Formula	Symmetry	Case	Functional	Surface energy [J/m^2]
SrSnP(100)	P4/nmm	terminated by SrSnP over SrSnP	r2SCAN+rVV10	0.9
AgNi(CO3)2(11-1)	C2/c	terminated by O over O and Ag	r2SCAN+U	0.5
rubidium iron pyrophosphate(110)	P2_1/c	terminated by O over a half layer of Rb2O2 and Rb	r2SCAN+U	0.5
RuSbAs(010)	Pmn2_1	terminated by Sb over Ru	r2SCAN	1.2